Calculated properties

[MS1] K2B2S7 in #2, neutral V_K defect, relative to the pure elements, supercell of 44 atoms (remark: doubtful: it includes the strain energy of another functional's geometry): formation energy = 3.79 eV
[PET-OMat-S (machine-learned potential)] Ti2Ni9Zn in #123, neutral Ni_Zn defect, relative to the pure elements, supercell of 48 atoms: formation energy = 0.90 eV
[HSE06] Ba3TaSn2O9 in P2/m, neutral O vacancy (site 1 of 4), 30-atom cell, from the pure elements (remark: doubtful: it includes the strain energy of another functional's geometry): formation energy = 1.83 eV
[r2SCAN+rVV10] InGa3Al3N7 in #160, neutral V_N defect (site 2 of 7), relative to the pure elements, supercell of 42 atoms (remark: doubtful: it includes the strain energy of another functional's geometry): formation energy = 3.57 eV
[HSE06] V6CrGe in #200, neutral v_V defect, relative to the pure elements, supercell of 32 atoms (remark: doubtful: it includes the strain energy of another functional's geometry): formation energy = 3.32 eV
[HSE06+D3(BJ)] Mo3VS5Se3 in #156, neutral Se_i defect, relative to the pure elements, supercell of 36 atoms (remark: doubtful: it includes the strain energy of another functional's geometry): formation energy = 1.35 eV
[PBEsol] MgZrTiO5 in #8, neutral V_Zr defect (site 2 of 2), relative to the pure elements, supercell of 48 atoms: formation energy = 16.32 eV
[PBEsol] CaSnN2 in #122, neutral V_N defect, relative to the pure elements, supercell of 32 atoms: formation energy = 1.67 eV
[SCAN] Zr2FePtSb2 in #122, neutral Fe_i defect, relative to the pure elements, supercell of 24 atoms (remark: doubtful: it includes the strain energy of another functional's geometry): formation energy = 1.70 eV
[BEEF-vdW] FeCo5Ni12 in #65, neutral V_Co defect (site 3 of 3), relative to the pure elements, supercell of 36 atoms (remark: doubtful: it includes the strain energy of another functional's geometry): formation energy = 1.30 eV
[r2SCAN] ZrAuZn2 in F-43m, neutral H interstitial, 32-atom cell, from the pure elements: formation energy = 0.79 eV
[BEEF-vdW] La4AgAl in #123, neutral Ag_La defect (next to 4 Ag, 1 Al and 9 La), relative to the pure elements, supercell of 24 atoms (remark: doubtful: it includes the strain energy of another functional's geometry): formation energy = -0.07 eV
[r2SCAN+SOC] La2Ir4GeAs3 in P-4m2, neutral Ge-on-As antisite (5-fold site), 30-atom cell, from the pure elements (remark: doubtful: it includes the strain energy of another functional's geometry): formation energy = -0.09 eV
[r2SCAN] ordered Sn0.1875Ge0.75Si0.0625 in #156, neutral V_Sn defect (site 3 of 3), relative to the pure elements, supercell of 48 atoms: formation energy = 2.26 eV
[PET-OMAD-S (machine-learned potential)] SrCa3Zn in #8, neutral V_Ca defect (site 3 of 6), relative to the pure elements, supercell of 30 atoms: formation energy = 0.81 eV
[MS-PBEl] AgCu2Al in #99, neutral V_Ag defect, relative to the pure elements, supercell of 32 atoms (remark: doubtful: it includes the strain energy of another functional's geometry): formation energy = 1.10 eV
[r2SCAN] Ga4Al2PAs5 in #1, neutral Al_i defect, relative to the pure elements, supercell of 24 atoms (remark: doubtful): formation energy = 2.95 eV
[r2SCAN+SOC] La2Pt4ZnGa3 in #115, neutral Pt_La defect, relative to the pure elements, supercell of 30 atoms (remark: doubtful: it includes the strain energy of another functional's geometry): formation energy = 3.58 eV
[TM] ordered HfGa0.5Al1.5 in #166, neutral Hf_Ga defect, relative to the pure elements, supercell of 24 atoms (remark: doubtful: it includes the strain energy of another functional's geometry): formation energy = 1.91 eV
[r2SCAN+SOC] ordered Hf0.25Zr0.75Bi in #59, neutral V_Zr defect (next to 6 Bi, 1 Hf and 3 Zr), relative to the pure elements, supercell of 32 atoms (remark: doubtful: it includes the strain energy of another functional's geometry): formation energy = 2.08 eV
[r2SCAN] PdAl3 in Pnma, neutral Al vacancy (site 1 of 2), 32-atom cell, Pd-rich (remark: doubtful): formation energy = 0.53 eV
[r2SCAN] Mg2ScZn in #99, neutral Zn_Mg defect (12-fold site), relative to the pure elements, supercell of 32 atoms: formation energy = -0.07 eV
[r2SCAN] Hf5Ga2C3 in #2, neutral V_Hf defect (site 3 of 3), relative to the pure elements, supercell of 30 atoms (remark: doubtful: it includes the strain energy of another functional's geometry): formation energy = 5.51 eV
[PET-OMat-S (machine-learned potential)] Pt4CuSe8 in #166, neutral Pt_i defect, relative to the pure elements, supercell of 26 atoms: formation energy = 0.71 eV
[r2SCAN-L] La3Al4Si6 in #164, neutral V_Al defect (site 1 of 2), relative to the pure elements, supercell of 52 atoms (remark: doubtful: it includes the strain energy of another functional's geometry): formation energy = 1.14 eV
[HSE06+D3(BJ)] Hg2TeBr3 in #14, neutral V_Hg defect (4-fold site), relative to the pure elements, supercell of 24 atoms (remark: doubtful: it includes the strain energy of another functional's geometry): formation energy = 1.94 eV
[SevenNet-0 (machine-learned potential)] Hf3SiC in #63, neutral V_Si defect, relative to the pure elements, supercell of 30 atoms: formation energy = 2.96 eV
[BEEF-vdW] Zr2TiS6 in #164, neutral V_S defect (site 1 of 3), relative to the pure elements, supercell of 36 atoms (remark: doubtful: it includes the strain energy of another functional's geometry): formation energy = 1.91 eV
[r2SCAN] ordered Ge0.5Si0.5O2 in #113, neutral V_Si defect, relative to the pure elements, supercell of 24 atoms: formation energy = 15.24 eV
[AM05] MoN in P63/mmc, neutral Mo vacancy (site 2 of 2), 32-atom cell, N-rich (remark: doubtful: it includes the strain energy of another functional's geometry): formation energy = -0.40 eV
[MACE-MPA-0 (machine-learned potential)] Hf3Co8Cu in #160, neutral V_Co defect (site 4 of 4), relative to the pure elements, supercell of 36 atoms: formation energy = 1.58 eV
[r2SCAN] LaRhAsO in #129, neutral V_As defect, relative to the pure elements, supercell of 32 atoms: formation energy = 2.09 eV